{"formula": "Sr₂B₃H₁₂Cl", "sg": "Cmcm", "xc": "r²SCAN", "computed band gap [eV]": 6.24}